First-principles data

[DFT-PBEsol] Al₃InNSb₃ [R3m]: density of states within about 0.2 eV of the Fermi energy = 0.129 states/eV per atom
[DFT-r2SCAN] Ti-Zn-Cd-In compound TiZnCd₂In₃ [C2/m]: average distance from the Ti site to its 12 nearest neighbors = 3.007 Å
[rVV10] C₁₂H₁₂S₄ [P2₁/c], at 3 gigapascals: harmonic average of the effective mass of holes over crystal directions = 0.716 m_e
[SCAN] AlGaCu₂Te₂Se₂ [C2]: electron effective mass m* = 0.10 m_e
[PBEsol+DMFT] cubic Laves phase Co₂Sc: max. long-lived d moment (PM state) = 0.275 μ_B, largest instantaneous d-electron local moment = 1.461 μ_B, m*/m_band = 1.484
[DFT-PBEsol] SbAl₄PAs₄ [Imm2] (remark: without LO-TO splitting): highest Γ-point phonon frequency = 406 1/cm
[r²SCAN+D3(BJ)] C₁₄H₂₄Ge₂ [C2/m] (remark: doubtful): harmonic average of the effective mass of holes over crystal directions = 2.684 m_e
[PBEsol+DMFT] NbHfB2 [Amm2] (remark: doubtful: differences from other cells or methods may come from unequal k-meshes, smearings or other settings): m*/m_band = 1.048